Calculated properties

PBEsol run on La2FeGe4 (Amm2) finished: formation energy = -0.65 eV per atom